First-principles data

We ran DFT-r2SCAN on NbPt (space group P4/mmm) and found that its θ_D from elastic constants is 377.4 K.

We ran BEEF-vdW on K2CdSiSe4 (space group I-42m) and found that its θ_D from elastic constants is 184.8 K.

When Ba₂Cd₃AuGe₄ (space group C222) is calculated with DFT-PBEsol, the θ_D from elastic constants is 230.3 K.

We ran DFT-PBEsol on HgZn7S6Se2 (space group P3m1) and found that its θ_D from elastic constants is 292.6 K.

When CsRb2InBr4 (space group P2/m) is calculated with DFT-PBEsol, the θ_D from elastic constants is 126.6 K.

When TaNi₅ (space group Cmmm) is calculated with DFT-HSE06, the θ_D from elastic constants is 416.1 K.

We ran DFT-PBEsol on SrH₂CaO₂BrCl (space group Cm) and found that its θ_D from elastic constants is 237.7 K.

We ran DFT-HSE06 on RhPtZnSn (space group Pmmm) and found that its θ_D from elastic constants is 306.6 K.

When B₂PAs (space group I-42d) is calculated with DFT-PBEsol, the θ_D from elastic constants is 824.2 K.

When Cu2ZnGeSe3Te (space group Cm) is calculated with PET-MAD-S 1.6 (machine-learned potential), the θ_D from elastic constants is 250.9 K.

We ran DFT-PBEsol on NbVMo₂ (space group P4/mmm) and found that its θ_D from elastic constants is 403.1 K.

When AlB₄P₄Sb (space group Imm2) is calculated with PET-OMAD-S (machine-learned potential), the θ_D from elastic constants is 635.0 K.

When K₃Ag₃Sb₂ (space group R-3m) is calculated with DFT-PBEsol, the θ_D from elastic constants is 163.5 K.

We ran DFT-PBEsol on PtCuAg2 (space group P4mm) and found that its θ_D from elastic constants is 264.2 K.

When TaMo2Pt (space group Ama2) is calculated with DFT-PBEsol, the θ_D from elastic constants is 350.5 K.

We ran DFT-PBEsol on Ga₄AlN₄As (space group I-4m2) and found that its θ_D from elastic constants is 497.4 K.